Relaxed structures from a DFT study of Mg on Si's site at the C core of the basal 30° Shockley partial in SiC (P63mc)

They can include metastable forms and reference structures, such as a clean host or a free molecule. Learned potentials proposed many of the starting structures, and made any amorphous part.

The defect in the dipole's cell (C448MgSi447, charge +2), relaxed in r2SCAN:
896
Lattice="19.1785 -20.1684 -0.681 18.2296 20.1684 0.7312 0 0 12.3107" pbc="T T T"
C 20.725 -0.311 0.023
Si 20.824 -2.201 0.14
C 15.368 -0.34 0.069
Mg 11.845 0.297 0.063
C 17.266 -17.957 0.184
Si 20.828 -17.328 0.192
C 20.881 -15.439 0.246
C 20.903 -5.353 0.245
Si 19.11 -4.731 0.231
C 19.063 -2.835 0.161
C 24.453 -2.791 0.197
Si 15.49 -2.226 0.191
Si 26.236 -2.168 0.232
C 15.55 -15.435 0.279
Si 19.111 -14.807 0.255
C 19.139 -12.913 0.288
C 24.496 -12.92 0.313
Si 15.588 -12.289 0.323
Si 20.924 -12.288 0.29
C 15.594 -10.409 0.325
C 20.932 -10.397 0.302
Si 17.372 -9.774 0.302
Si 22.714 -9.763 0.323
C 17.367 -7.883 0.285
C 22.709 -7.86 0.318
Si 15.587 -7.267 0.3
Si 20.921 -7.246 0.285
C 15.57 -5.384 0.274
Si 13.79 -4.762 0.315
Si 24.478 -4.701 0.282
C 13.749 -2.872 0.278
C 13.805 -12.907 0.363
Si 26.285 -12.301 0.358
C 10.256 -10.395 0.431
C 26.286 -10.397 0.383
Si 12.038 -9.778 0.378
Si 28.07 -9.769 0.447
C 12.036 -7.901 0.361
Si 10.256 -7.293 0.426
Si 26.285 -7.22 0.39
C 10.254 -5.423 0.436
C 26.283 -5.303 0.359
Si 10.285 -2.406 0.402
C 28.067 -7.853 0.471
Si 8.479 -4.794 0.511
Si 29.893 -4.708 0.531
C 31.67 -5.346 0.587
C 8.482 -2.914 0.56
C 29.926 -2.794 0.584
Si 8.578 0.275 0.636
C 3.216 -2.843 0.669
Si 4.993 -2.217 0.661
Si 31.747 -2.198 0.673
C 5.047 -0.322 0.768
C 31.843 -0.297 0.813
Si 3.306 0.318 0.785
Si 35.419 0.322 0.828
Si 30.128 0.376 0.866
C 3.414 2.208 0.873
Si 7.034 2.803 0.939
C 8.831 2.13 0.985
C 30.207 2.246 1.011
Si 33.745 2.849 0.951
C 7.079 4.697 0.994
Si 5.295 5.345 0.963
Si 28.498 2.946 1.145
Si 10.693 5.309 1.114
Si 32.022 5.379 1.064
C 10.686 7.224 1.12
C 28.476 4.794 1.166
Si 26.703 5.423 1.249
C 26.707 7.293 1.238
Si 12.471 7.856 1.2
Si 28.485 7.907 1.176
C 12.464 9.759 1.21
Si 24.925 10.402 1.233
C 24.93 12.282 1.231
Si 12.473 12.921 1.241
C 24.997 2.268 1.333
Si 12.486 2.799 1.313
C 12.497 4.708 1.258
C 23.181 4.757 1.329
Si 16.069 5.346 1.319
Si 21.396 5.379 1.345
C 16.05 7.246 1.277
C 21.383 7.267 1.311
Si 17.824 7.877 1.301
Si 23.15 7.902 1.288
C 17.817 9.767 1.291
C 23.149 9.778 1.27
Si 14.248 10.391 1.257
Si 19.595 10.401 1.293
C 14.252 12.295 1.277
C 19.603 12.294 1.302
Si 17.828 12.916 1.307
Si 23.159 12.912 1.276
C 17.852 14.806 1.337
C 23.175 14.794 1.308
Si 16.082 15.437 1.333
Si 21.41 15.433 1.341
C 14.314 2.175 1.406
C 19.705 2.215 1.431
Si 17.908 2.835 1.423
Si 23.208 2.878 1.384
C 17.863 4.724 1.354
C 16.128 17.334 1.391
Si 17.922 17.964 1.413
Si 19.803 0.321 1.537
Si 25.092 0.395 1.485
C 17.995 19.86 1.492
C 18.058 -0.325 1.567
C 23.383 -0.294 1.552
Si 14.413 0.268 1.603
C 19.924 -17.958 1.717
Si 18.166 -17.326 1.732
C 16.401 -2.853 1.731
C 21.744 -2.82 1.7
Si 18.152 -2.214 1.685
Si 23.51 -2.188 1.702
C 18.212 -15.439 1.788
Si 16.448 -14.803 1.818
Si 21.788 -14.812 1.795
C 21.815 -12.914 1.826
Si 18.253 -12.29 1.832
Si 23.603 -12.292 1.849
C 18.261 -10.404 1.839
Si 20.04 -9.769 1.838
C 14.7 -7.891 1.849
C 20.035 -7.873 1.825
Si 18.251 -7.256 1.817
C 18.232 -5.368 1.782
C 23.587 -5.333 1.821
Si 16.446 -4.746 1.794
Si 21.785 -4.72 1.778
C 27.193 -2.74 1.836
Si 12.854 -2.261 1.846
C 12.714 -0.451 1.827
C 16.47 -12.915 1.852
Si 12.924 -12.276 1.913
C 12.928 -10.404 1.908
C 23.609 -10.394 1.868
Si 14.706 -9.777 1.867
Si 25.392 -9.761 1.913
C 25.389 -7.847 1.919
Si 12.92 -7.276 1.887
Si 23.598 -7.234 1.861
C 12.907 -5.396 1.875
Si 27.186 -4.679 1.908
Si 9.364 -9.775 1.98
C 9.363 -7.903 1.971
Si 7.59 -7.277 2.032
Si 28.967 -7.231 2.028
C 28.974 -5.317 2.042
Si 11.127 -4.786 1.969
C 11.087 -2.88 1.997
C 7.599 -5.403 2.059
Si 5.839 -4.748 2.114
Si 32.581 -4.724 2.149
Si 7.662 -2.259 2.141
Si 29.018 -2.186 2.115
C 5.874 -2.854 2.174
C 32.624 -2.822 2.21
Si 2.345 -2.207 2.219
C 7.797 -0.364 2.228
Si 34.43 -2.203 2.255
C 2.407 -0.312 2.301
C 29.15 -0.272 2.349
Si 0.66 0.321 2.315
Si 6.004 0.294 2.296
C 34.505 -0.306 2.35
Si 32.755 0.335 2.376
C 6.114 2.181 2.446
Si 4.335 2.825 2.43
C 32.841 2.22 2.483
C 4.387 4.717 2.486
Si 9.782 2.724 2.615
Si 31.104 2.874 2.555
C 9.788 4.647 2.618
C 31.122 4.751 2.607
Si 7.998 5.313 2.555
C 8.005 7.226 2.581
Si 9.791 7.853 2.648
C 27.591 2.337 2.709
Si 29.369 5.417 2.691
C 29.372 7.287 2.702
C 9.786 9.76 2.675
Si 11.569 10.392 2.74
Si 27.603 0.542 2.755
C 25.823 4.793 2.809
Si 13.393 5.337 2.789
C 13.376 7.24 2.756
C 18.72 7.256 2.847
C 24.041 7.284 2.826
Si 15.153 7.868 2.805
Si 20.489 7.888 2.847
Si 25.813 7.908 2.783
C 15.144 9.763 2.802
C 20.485 9.772 2.831
C 25.814 9.777 2.764
Si 16.925 10.396 2.827
Si 22.26 10.406 2.814
C 11.569 12.304 2.766
C 16.931 12.294 2.841
C 22.268 12.293 2.817
Si 15.153 12.915 2.826
Si 20.495 12.917 2.842
C 11.601 2.122 2.877
C 22.357 2.232 2.94
Si 15.224 2.815 2.929
Si 25.818 2.937 2.851
C 15.188 4.71 2.858
C 20.526 4.737 2.895
Si 18.739 5.362 2.886
Si 24.043 5.406 2.853
C 15.176 14.81 2.856
C 20.517 14.803 2.873
Si 18.749 15.436 2.887
C 18.792 17.331 2.943
C 17.035 2.203 2.97
Si 20.568 2.851 2.956
C 15.423 -0.344 3.126
C 20.709 -0.313 3.094
C 26.039 -0.266 3.081
Si 17.153 0.306 3.085
Si 22.446 0.339 3.062
C 19.06 -2.837 3.237
Si 20.818 -2.202 3.216
C 17.264 -17.957 3.259
Si 20.833 -17.331 3.268
C 20.884 -15.441 3.323
Si 19.113 -14.808 3.332
C 15.577 -5.392 3.349
C 20.902 -5.354 3.323
Si 19.109 -4.733 3.309
C 24.446 -2.794 3.276
Si 15.501 -2.232 3.261
Si 26.226 -2.165 3.317
Si 11.816 0.225 3.291
C 15.549 -15.435 3.355
C 13.805 -12.905 3.44
C 19.139 -12.914 3.366
C 24.497 -12.921 3.389
Si 15.587 -12.288 3.399
Si 20.925 -12.29 3.367
C 15.594 -10.408 3.4
C 20.932 -10.398 3.379
Si 17.373 -9.776 3.379
Si 22.714 -9.765 3.401
C 12.036 -7.901 3.438
C 17.369 -7.886 3.362
C 22.708 -7.862 3.396
Si 15.59 -7.271 3.378
Si 20.92 -7.247 3.363
C 26.281 -5.304 3.439
Si 13.797 -4.78 3.398
Si 24.476 -4.703 3.362
C 13.767 -2.91 3.358
C 10.256 -10.393 3.509
C 26.287 -10.401 3.46
Si 12.038 -9.778 3.454
Si 28.07 -9.77 3.524
C 28.067 -7.853 3.549
Si 10.255 -7.294 3.497
Si 26.284 -7.221 3.469
C 10.251 -5.429 3.511
Si 8.481 -4.793 3.599
Si 29.891 -4.702 3.612
Si 10.238 -2.327 3.622
C 31.668 -5.344 3.665
C 8.479 -2.919 3.665
C 3.219 -2.842 3.742
C 29.92 -2.786 3.665
Si 4.999 -2.219 3.731
Si 31.74 -2.194 3.752
C 5.073 -0.324 3.809
Si 3.322 0.315 3.841
C 31.827 -0.292 3.893
Si 8.598 0.263 3.859
Si 35.417 0.323 3.903
C 3.421 2.204 3.948
Si 30.1 0.38 3.987
Si 7.033 2.806 4.022
Si 33.743 2.85 4.028
Si 5.297 5.345 4.04
C 8.809 2.14 4.084
C 30.195 2.253 4.092
C 7.079 4.698 4.072
Si 32.021 5.38 4.142
Si 7.11 7.86 4.115
C 10.225 -0.512 4.167
Si 28.478 2.951 4.247
C 28.477 4.804 4.242
Si 10.699 5.298 4.186
C 10.69 7.215 4.194
C 12.502 4.689 4.317
Si 26.703 5.427 4.329
C 26.706 7.297 4.315
Si 12.472 7.855 4.276
Si 28.484 7.909 4.252
C 12.464 9.758 4.288
C 23.149 9.779 4.348
Si 14.248 10.39 4.334
Si 24.925 10.403 4.311
C 24.93 12.283 4.309
Si 12.472 12.922 4.319
C 24.986 2.261 4.411
Si 12.535 2.792 4.395
C 17.864 4.724 4.433
C 23.178 4.757 4.407
Si 16.073 5.346 4.395
Si 21.396 5.379 4.423
C 16.051 7.245 4.355
C 21.382 7.267 4.388
Si 17.825 7.877 4.379
Si 23.149 7.903 4.366
C 17.817 9.767 4.368
Si 19.595 10.401 4.372
C 14.251 12.295 4.355
C 19.603 12.294 4.38
Si 17.828 12.916 4.385
Si 23.159 12.912 4.352
C 17.852 14.807 4.416
C 23.176 14.795 4.382
Si 16.082 15.438 4.41
Si 21.411 15.433 4.416
C 14.358 2.186 4.482
C 19.707 2.215 4.51
Si 17.911 2.835 4.499
Si 23.207 2.875 4.462
C 16.128 17.335 4.467
Si 17.921 17.964 4.491
C 18.061 -0.324 4.65
C 23.35 -0.294 4.612
Si 14.547 0.289 4.645
Si 19.806 0.32 4.618
Si 25.068 0.375 4.565
C 17.992 19.86 4.57
C 19.929 -17.96 4.793
Si 18.167 -17.328 4.808
C 16.402 -2.853 4.81
C 21.737 -2.823 4.775
Si 18.154 -2.213 4.764
Si 23.498 -2.184 4.777
C 12.863 -0.378 4.758
C 18.212 -15.441 4.865
Si 16.448 -14.803 4.895
Si 21.787 -14.81 4.872
C 16.469 -12.914 4.93
C 21.815 -12.913 4.904
Si 18.253 -12.29 4.91
Si 23.605 -12.294 4.927
C 18.261 -10.404 4.917
C 23.609 -10.396 4.946
Si 14.71 -9.781 4.945
Si 20.04 -9.77 4.916
C 14.71 -7.901 4.927
C 20.034 -7.874 4.903
Si 18.251 -7.257 4.895
Si 23.598 -7.236 4.938
C 18.232 -5.369 4.86
C 23.584 -5.337 4.898
Si 16.446 -4.746 4.871
Si 21.784 -4.722 4.855
C 27.192 -2.737 4.911
Si 12.891 -2.271 4.886
Si 12.925 -12.273 4.99
C 12.929 -10.401 4.986
Si 25.393 -9.763 4.99
C 25.389 -7.848 4.997
Si 12.933 -7.296 4.967
C 12.933 -5.434 4.954
Si 11.163 -4.843 5.033
Si 27.187 -4.673 4.987
C 11.179 -3.014 5.046
Si 9.365 -9.77 5.059
C 9.366 -7.894 5.051
Si 7.59 -7.275 5.111
Si 28.966 -7.229 5.105
C 7.594 -5.403 5.14
C 28.974 -5.317 5.12
Si 5.832 -4.753 5.193
Si 32.583 -4.724 5.225
Si 7.609 -2.248 5.217
Si 29.015 -2.159 5.206
C 5.848 -2.866 5.255
C 32.628 -2.823 5.283
Si 2.356 -2.207 5.297
Si 34.431 -2.202 5.329
C 7.619 -0.355 5.317
C 2.433 -0.312 5.374
C 34.51 -0.305 5.422
Si 0.671 0.319 5.39
Si 5.93 0.306 5.38
Si 32.765 0.336 5.449
C 29.141 -0.256 5.473
C 6.098 2.191 5.526
Si 4.33 2.834 5.509
C 32.841 2.222 5.557
Si 31.102 2.875 5.632
C 4.385 4.722 5.563
Si 8.001 5.312 5.632
Si 9.799 2.744 5.677
C 9.796 4.656 5.695
C 31.123 4.754 5.684
C 8.007 7.224 5.659
Si 9.793 7.849 5.725
C 27.584 2.376 5.781
Si 29.373 5.428 5.765
C 13.373 7.23 5.831
C 29.375 7.295 5.778
C 9.787 9.758 5.752
C 25.815 9.781 5.842
Si 11.569 10.393 5.817
C 11.569 12.304 5.843
C 10.253 -0.513 5.912
C 11.64 2.157 5.933
Si 25.827 2.941 5.916
C 15.19 4.713 5.938
C 25.817 4.801 5.885
Si 13.392 5.326 5.865
Si 24.043 5.409 5.93
C 18.721 7.256 5.925
C 24.04 7.287 5.903
Si 15.153 7.865 5.882
Si 20.49 7.888 5.925
Si 25.813 7.911 5.86
C 15.143 9.76 5.879
C 20.486 9.773 5.909
Si 16.924 10.394 5.904
Si 22.261 10.407 5.892
C 16.931 12.293 5.918
C 22.27 12.295 5.895
Si 15.153 12.915 5.903
Si 20.496 12.918 5.92
C 15.176 14.81 5.932
C 22.359 2.231 6.021
Si 15.24 2.824 6.013
Si 20.572 2.851 6.036
C 20.527 4.737 5.974
Si 18.741 5.362 5.965
C 20.519 14.805 5.951
Si 18.751 15.437 5.964
C 18.797 17.333 6.02
C 25.946 -0.285 6.087
Si 22.45 0.338 6.138
Si 27.58 0.56 6.136
C 17.042 2.204 6.053
C 15.43 -0.341 6.217
C 20.715 -0.313 6.176
Si 11.885 0.272 6.162
Si 17.17 0.309 6.177
C 17.265 -17.957 6.336
Si 20.832 -17.332 6.346
C 19.063 -2.838 6.315
Si 15.511 -2.231 6.344
Si 20.82 -2.203 6.295
C 15.549 -15.435 6.432
C 20.883 -15.442 6.4
Si 19.113 -14.809 6.41
C 19.139 -12.915 6.443
Si 20.925 -12.29 6.444
C 17.367 -7.884 6.441
Si 20.921 -7.248 6.441
C 15.573 -5.384 6.429
C 20.903 -5.355 6.401
Si 19.111 -4.733 6.386
Si 24.472 -4.703 6.438
C 13.762 -2.877 6.433
C 24.433 -2.801 6.351
Si 26.204 -2.149 6.371
C 13.804 -12.904 6.518
C 24.5 -12.924 6.467
Si 15.587 -12.288 6.478
C 15.594 -10.408 6.48
C 20.932 -10.399 6.457
C 26.287 -10.401 6.537
Si 12.038 -9.777 6.534
Si 17.372 -9.775 6.457
Si 22.714 -9.764 6.478
C 12.034 -7.9 6.517
C 22.708 -7.862 6.474
Si 15.588 -7.267 6.456
Si 26.285 -7.218 6.546
C 26.281 -5.301 6.516
Si 13.793 -4.768 6.47
Si 10.262 -2.311 6.511
C 10.257 -10.393 6.588
Si 28.07 -9.769 6.6
C 28.067 -7.853 6.626
Si 10.256 -7.285 6.583
C 10.255 -5.412 6.593
C 31.672 -5.346 6.741
Si 8.486 -4.78 6.665
Si 29.896 -4.703 6.687
C 8.498 -2.9 6.711
C 29.935 -2.796 6.738
C 3.223 -2.841 6.826
Si 5.004 -2.218 6.817
Si 31.754 -2.194 6.827
Si 8.678 0.254 6.762
C 5.077 -0.324 6.917
Si 3.324 0.314 6.937
C 31.873 -0.295 6.967
Si 35.417 0.322 6.978
Si 30.148 0.355 7.037
C 3.421 2.204 7.027
C 8.847 2.121 7.14
Si 7.047 2.793 7.091
Si 33.743 2.849 7.103
C 7.087 4.689 7.148
Si 5.3 5.34 7.117
C 30.2 2.247 7.166
Si 32.021 5.381 7.218
Si 7.111 7.86 7.193
Si 28.485 2.984 7.295
C 28.488 4.83 7.318
Si 10.696 5.299 7.269
C 10.689 7.215 7.274
Si 28.486 7.908 7.331
C 12.498 4.687 7.401
Si 26.707 5.43 7.401
C 16.052 7.247 7.433
C 26.706 7.3 7.392
Si 12.472 7.857 7.352
Si 23.149 7.903 7.444
C 12.463 9.758 7.364
C 17.818 9.767 7.446
C 23.149 9.779 7.426
Si 14.248 10.39 7.412
Si 19.595 10.401 7.449
Si 24.925 10.404 7.39
C 14.253 12.294 7.432
C 24.93 12.284 7.389
Si 12.473 12.922 7.396
Si 23.159 12.913 7.433
C 24.999 2.256 7.487
Si 12.533 2.794 7.471
Si 23.217 2.872 7.539
C 17.866 4.726 7.511
C 23.181 4.755 7.485
Si 16.075 5.35 7.476
Si 21.398 5.377 7.501
C 21.383 7.267 7.467
Si 17.826 7.877 7.457
C 19.603 12.295 7.457
Si 17.828 12.916 7.462
C 17.852 14.807 7.492
C 23.177 14.796 7.466
Si 16.082 15.438 7.487
Si 21.412 15.434 7.497
C 16.128 17.336 7.543
Si 25.07 0.362 7.625
C 14.351 2.188 7.56
C 19.71 2.216 7.59
Si 17.915 2.838 7.582
Si 17.921 17.964 7.566
C 17.993 19.859 7.642
C 18.08 -0.323 7.729
C 23.352 -0.297 7.707
Si 14.518 0.298 7.716
Si 19.817 0.322 7.699
Si 18.162 -2.213 7.842
C 12.722 -0.359 7.755
C 19.924 -17.959 7.87
Si 18.165 -17.328 7.886
C 18.211 -15.44 7.943
Si 21.789 -14.813 7.949
C 18.235 -5.369 7.938
Si 16.451 -4.747 7.949
Si 21.784 -4.721 7.934
C 16.412 -2.854 7.885
C 21.737 -2.823 7.857
Si 23.501 -2.187 7.856
Si 16.447 -14.804 7.973
C 16.47 -12.915 8.007
C 21.816 -12.915 7.981
Si 18.253 -12.29 7.987
Si 23.604 -12.292 8.003
C 18.261 -10.404 7.994
C 23.609 -10.394 8.022
Si 14.705 -9.774 8.022
Si 20.04 -9.769 7.993
C 14.699 -7.887 8.004
C 20.035 -7.873 7.981
Si 12.917 -7.274 8.041
Si 18.253 -7.257 7.973
Si 23.598 -7.234 8.017
C 12.901 -5.39 8.025
C 23.585 -5.335 7.978
C 27.207 -2.719 7.979
Si 12.867 -2.25 7.962
Si 12.926 -12.273 8.069
C 12.929 -10.402 8.064
Si 9.364 -9.773 8.136
Si 25.393 -9.761 8.066
C 9.364 -7.899 8.126
C 25.388 -7.846 8.074
Si 11.126 -4.759 8.113
Si 27.192 -4.663 8.059
C 11.091 -2.813 8.131
Si 7.592 -7.271 8.188
Si 28.967 -7.229 8.181
C 7.605 -5.393 8.216
C 28.976 -5.316 8.195
Si 5.843 -4.743 8.271
Si 32.584 -4.726 8.303
C 5.887 -2.848 8.334
Si 7.681 -2.246 8.292
Si 29.052 -2.168 8.278
C 32.63 -2.824 8.364
Si 2.346 -2.207 8.373
Si 34.434 -2.203 8.409
C 7.852 -0.355 8.384
C 2.409 -0.312 8.447
Si 6.026 0.294 8.447
C 34.52 -0.307 8.505
Si 0.659 0.32 8.465
Si 32.774 0.332 8.531
Si 27.646 0.555 8.516
C 29.279 -0.292 8.573
C 6.122 2.181 8.601
C 32.846 2.219 8.636
Si 4.338 2.824 8.584
C 4.389 4.716 8.64
Si 31.106 2.872 8.702
Si 7.998 5.313 8.711
C 8.007 7.226 8.737
Si 9.77 2.729 8.761
C 9.793 4.646 8.775
C 31.124 4.752 8.763
Si 29.374 5.427 8.845
Si 9.791 7.854 8.802
C 9.786 9.761 8.828
C 27.624 2.373 8.861
Si 13.395 5.343 8.941
C 13.376 7.242 8.903
C 29.375 7.295 8.862
Si 25.814 7.909 8.938
C 25.815 9.778 8.92
Si 11.569 10.393 8.894
C 11.57 12.304 8.92
C 11.614 2.124 9.026
Si 25.852 2.933 8.986
C 15.189 4.715 9.014
C 25.827 4.795 8.96
Si 18.74 5.362 9.045
Si 24.049 5.405 9.006
C 18.72 7.256 9.004
C 24.042 7.284 8.981
Si 15.154 7.869 8.959
Si 20.49 7.888 9.003
C 15.145 9.763 8.957
C 20.486 9.772 8.987
Si 16.925 10.396 8.982
Si 22.26 10.406 8.969
C 16.932 12.293 8.996
C 22.268 12.293 8.973
Si 15.154 12.914 8.981
Si 20.495 12.917 8.997
C 15.178 14.81 9.01
C 20.517 14.804 9.028
Si 18.749 15.437 9.041
C 17.038 2.205 9.128
C 22.362 2.231 9.1
Si 15.232 2.825 9.101
Si 20.572 2.85 9.115
C 20.527 4.737 9.052
C 18.791 17.332 9.097
C 26.077 -0.244 9.197
Si 17.167 0.309 9.24
Si 22.456 0.34 9.224
C 15.433 -0.337 9.266
C 20.718 -0.312 9.266
Si 12.076 0.328 9.304
C 17.266 -17.958 9.415
Si 20.83 -17.33 9.422
C 19.062 -2.835 9.398
C 24.455 -2.787 9.426
Si 15.509 -2.231 9.409
Si 20.822 -2.202 9.377
Si 26.237 -2.134 9.449
C 15.55 -15.436 9.511
C 20.882 -15.44 9.477
Si 19.112 -14.808 9.487
C 19.139 -12.914 9.521
C 24.495 -12.917 9.544
Si 20.924 -12.289 9.521
C 20.932 -10.398 9.534
Si 17.373 -9.776 9.534
C 17.369 -7.886 9.517
Si 15.591 -7.271 9.533
Si 20.92 -7.247 9.519
C 15.578 -5.391 9.503
C 20.902 -5.354 9.481
Si 13.801 -4.779 9.538
Si 19.11 -4.732 9.466
Si 24.48 -4.696 9.513
C 13.773 -2.904 9.479
C 13.805 -12.906 9.596
Si 15.587 -12.288 9.554
Si 26.285 -12.301 9.588
C 15.594 -10.408 9.555
C 26.286 -10.397 9.613
Si 12.038 -9.777 9.61
Si 22.714 -9.764 9.556
C 12.036 -7.899 9.593
C 22.708 -7.861 9.552
Si 10.257 -7.289 9.648
Si 26.286 -7.217 9.621
C 26.285 -5.299 9.59
C 10.257 -10.393 9.666
Si 28.07 -9.768 9.678
C 28.068 -7.852 9.703
C 10.256 -5.416 9.66
C 31.673 -5.35 9.82
Si 8.487 -4.784 9.757
Si 29.898 -4.711 9.766
C 8.492 -2.896 9.827
C 29.939 -2.808 9.823
Si 10.277 -2.346 9.801
C 3.219 -2.842 9.896
Si 4.998 -2.216 9.885
Si 31.756 -2.195 9.909
C 5.063 -0.321 9.95
Si 3.313 0.317 9.988
Si 8.551 0.317 10.05
C 31.876 -0.297 10.06
Si 35.42 0.322 10.061
Si 30.152 0.36 10.094
C 3.418 2.206 10.101
C 8.808 2.169 10.241
C 30.218 2.241 10.248
Si 7.023 2.821 10.179
Si 33.745 2.849 10.181
C 7.072 4.709 10.228
Si 5.292 5.351 10.194
Si 10.691 5.313 10.349
Si 32.022 5.379 10.295
C 10.686 7.226 10.348
Si 28.506 2.95 10.36
C 28.486 4.804 10.402
Si 12.472 7.857 10.43
Si 28.486 7.908 10.41
C 12.464 9.759 10.442
C 12.501 4.72 10.455
Si 26.709 5.423 10.477
C 16.05 7.246 10.511
C 21.384 7.267 10.544
C 26.708 7.294 10.47
Si 17.824 7.876 10.535
Si 23.151 7.902 10.521
C 17.817 9.766 10.524
C 23.15 9.778 10.503
Si 14.249 10.39 10.49
Si 19.595 10.401 10.527
Si 24.925 10.404 10.466
C 14.254 12.293 10.51
C 19.603 12.294 10.535
C 24.93 12.284 10.463
Si 12.474 12.92 10.474
Si 17.828 12.916 10.54
Si 23.159 12.913 10.507
C 23.176 14.797 10.536
C 10.042 -0.623 10.64
C 14.335 2.188 10.636
C 25.004 2.271 10.56
Si 12.507 2.834 10.597
Si 23.216 2.877 10.614
C 17.862 4.724 10.59
C 23.183 4.757 10.561
Si 16.069 5.347 10.556
Si 21.398 5.378 10.578
C 17.852 14.806 10.571
Si 16.082 15.437 10.565
Si 21.41 15.434 10.571
C 16.128 17.335 10.623
Si 17.922 17.964 10.646
C 12.856 -0.443 10.714
Si 25.115 0.397 10.678
C 19.704 2.215 10.668
Si 17.907 2.835 10.661
C 17.995 19.859 10.725
C 18.05 -0.322 10.814
C 23.398 -0.291 10.784
Si 14.514 0.284 10.783
Si 19.801 0.321 10.781
C 19.927 -17.959 10.948
C 21.748 -2.818 10.933
Si 18.15 -2.212 10.922
Si 23.516 -2.185 10.931
Si 18.167 -17.328 10.964
C 18.212 -15.44 11.021
Si 21.783 -14.805 11.028
C 18.23 -5.367 11.016
Si 16.443 -4.744 11.028
Si 21.788 -4.719 11.011
C 16.395 -2.849 10.966
Si 12.898 -2.271 11.016
Si 16.448 -14.804 11.051
C 16.469 -12.914 11.085
C 21.813 -12.91 11.059
Si 12.925 -12.275 11.147
Si 18.253 -12.29 11.065
Si 23.603 -12.291 11.082
C 12.929 -10.403 11.141
C 18.261 -10.404 11.072
C 23.609 -10.393 11.101
Si 14.711 -9.783 11.1
Si 20.04 -9.769 11.071
Si 25.393 -9.76 11.144
C 14.712 -7.904 11.081
C 20.034 -7.873 11.059
Si 12.938 -7.297 11.12
Si 18.25 -7.256 11.051
Si 23.599 -7.233 11.093
C 12.943 -5.436 11.103
C 23.589 -5.331 11.053
Si 27.189 -4.673 11.136
C 27.2 -2.732 11.062
Si 9.365 -9.77 11.213
C 9.366 -7.893 11.202
C 25.39 -7.846 11.151
Si 11.174 -4.861 11.189
C 11.2 -3.038 11.211
Si 7.589 -7.276 11.264
Si 28.967 -7.232 11.26
C 7.592 -5.402 11.29
C 28.974 -5.32 11.274
Si 5.829 -4.751 11.348
Si 29.028 -2.186 11.341
Si 32.584 -4.727 11.381
C 5.843 -2.865 11.41
C 32.631 -2.827 11.445
Si 7.596 -2.234 11.379
Si 2.352 -2.207 11.451
Si 34.434 -2.204 11.489
C 2.428 -0.311 11.527
C 7.536 -0.325 11.477
Si 0.668 0.319 11.545
Si 5.868 0.326 11.538
C 29.18 -0.277 11.582
C 34.518 -0.307 11.588
Si 32.775 0.332 11.608
C 6.081 2.207 11.68
C 32.849 2.219 11.717
Si 4.318 2.846 11.664
C 4.378 4.731 11.718
Si 9.798 2.796 11.847
Si 31.113 2.874 11.779
C 31.125 4.751 11.842
Si 7.987 5.337 11.789
C 7.996 7.242 11.815
Si 27.62 0.541 11.897
C 27.602 2.336 11.929
C 9.762 4.702 11.852
Si 29.373 5.418 11.922
C 29.374 7.288 11.939
Si 9.788 7.855 11.881
C 9.786 9.762 11.907
C 9.986 -0.692 12.046
C 25.826 4.793 12.04
Si 13.385 5.332 12.027
C 13.372 7.237 11.986
Si 15.151 7.867 12.038
Si 25.815 7.909 12.015
C 15.143 9.762 12.035
C 25.816 9.779 11.997
Si 11.569 10.393 11.973
Si 22.261 10.407 12.046
C 11.57 12.304 11.998
C 22.269 12.295 12.049
C 11.571 2.337 12.073
Si 25.827 2.938 12.072
C 15.182 4.708 12.094
C 20.528 4.737 12.128
Si 18.74 5.362 12.121
Si 24.046 5.406 12.084
C 18.72 7.256 12.081
C 24.043 7.284 12.059
Si 20.49 7.888 12.08
C 20.486 9.773 12.064
Si 16.924 10.395 12.06
C 16.932 12.293 12.074
Si 15.154 12.914 12.059
Si 20.496 12.917 12.075
C 15.178 14.809 12.089
C 20.518 14.805 12.106
Si 18.75 15.437 12.119
C 17.026 2.202 12.208
C 22.364 2.232 12.174
Si 15.216 2.81 12.179
Si 20.571 2.85 12.19
C 18.795 17.333 12.175
C 26.067 -0.262 12.32
Si 17.126 0.308 12.334
Si 22.466 0.342 12.295
